{"compound": "the gas-phase ion-pair formation e⁻ + WMe → W⁺ + CH3⁻ + e⁻", "method": "B2GP-PLYP-D3(BJ)//ωB97X-D3(BJ)", "remark": "not checked against measurements", "thermochemical threshold Eth(0 K) [eV]": 10.32}
{"compound": "the gas-phase dissociative ionization e⁻ + HfCl3(OiPr) → HfCl2(OiPr) + Cl⁺ + 2 e⁻", "method": "B2GP-PLYP-D3(BJ)//ωB97X-D3(BJ)", "remark": "not checked against measurements", "thermochemical threshold Eth(0 K) [eV]": 18.23}
{"compound": "gas-phase dissociative ionization e⁻ + Ru(C4H6) → Ru + 1,3-C4H6⁺ + 2 e⁻", "system": "ligand: butadiene", "method": "ωB97M-V//ωB97X-D3(BJ)", "remark": "not checked against measurements; unsure, as CCSD(T) disagrees; an atom's spin-orbit lowering may be too small", "thermochemical threshold Eth(0 K) [eV]": 11.07}
{"compound": "the gas-phase dissociative ionization e⁻ + InMe(NMe2) → InMe + NMe2⁺ + 2 e⁻", "method": "ωB97M-V//ωB97X-D3(BJ)", "remark": "not checked against measurements; a ground state's spin is unsure; the ion is taken intact, though it has a lower isomer", "thermochemical threshold Eth(0 K) [eV]": 9.84}